| compound | case | functional | result |
|---|---|---|---|
| 4-atom In nucleus on a Cu(100) substrate | lowest-energy structure lying parallel to the surface | r2SCAN+rVV10 | shortest In-In distance within the cluster 3.43 Å; shortest distance to a surface Cu atom 2.69 Å; net Bader charge on the cluster 0.98 e; net Hirshfeld spin moment on the cluster 0.0 μB; adhesion energy against the free cluster frozen in this shape (positive if bound) 8.48 eV |
| a 4-atom In cluster on W(110) | lowest flat-lying form | r2SCAN+rVV10 | shortest In-In distance within the cluster 3.03 Å; shortest distance to a surface W atom 2.79 Å; net Bader charge on the cluster 0.12 e; net Hirshfeld spin moment on the cluster 0.0 μB; adhesion energy against the free cluster frozen in this shape (positive if bound) 9.30 eV |